We ran harmonic transition-state theory on optB88-vdW//rev-vdW-DF2 on CH₃NC(CH₃)(O)NCH₃* → CH₃NC(CH₃)O* + CH₃N* on Ru(10-15) (remark: the same calculation in rev-vdW-DF2 missed its lab check on barriers) and found that its log10 of the forward rate constant in s⁻¹ at 200 °C is 9.2, its log10 of the forward rate constant in s⁻¹ at 300 °C is 10.1, its log10 of the forward rate constant in s⁻¹ at 400 °C is 10.7 and its log10 of the reverse reaction rate per site in s⁻¹ at unit coverages and 300 °C is -5.7.